Simulation summary

electron-impact fragmentation of Ga(NH2)2 gas into the positive ion Ga(NH2)⁺ and the negative ion NH2⁻ by B2GP-PLYP-D3(BJ)//ωB97X-D3(BJ) (remark: not checked against measurements) → thermochemical onset at 0 K 9.50 eV